Calculated properties

RPBE//rev-vdW-DF2 predicts that H2 adsorbed on Ru(0001) precovered with 2.9 tmm per nm² (1.02 nm² cell, tmm: trimethylenemethane) (remark: the same calculation in rev-vdW-DF2 missed its lab check on clean surfaces; an adsorbed state may be short-lived; it may split as it lands) has a change in adsorbate binding energy from the clean surface (positive = weakened, negative = strengthened) of 0.37 eV. rev-vdW-DF2 predicts that MoCl4 adsorbed on Mo(110) precovered with 5.3 H per nm² (1.12 nm² cell) (remark: this method missed its lab check on clean surfaces; it may split as it lands; an adsorbed state may be short-lived) has a change in adsorbate binding energy from the clean surface (positive = weakened, negative = strengthened) of 0.02 eV.